DFT results

laurionite-type BaHOCl, (010) facet, 9.5 Å slab
functional: DFT (PBEsol)
E$_{vac}$ − E$_{VBM}$: 5.7 eV

CuCsSe [Cmcm, No. 63], (100) facet, 5.4 Å slab
functional: HSE06 hybrid DFT
E$_{vac}$ − E$_{VBM}$: 2.9 eV

Ge$_{2}$Si [C2, No. 5], (100) facet, film thickness: 8.3 Å, termination: H
functional: WC
E$_{vac}$ − E$_{VBM}$: 5.1 eV

Fr5Br4I [Immm], (100) surface, 5.2 Å film
functional: DFT (PBEsol)
E$_{vac}$ − E$_{VBM}$: 5.2 eV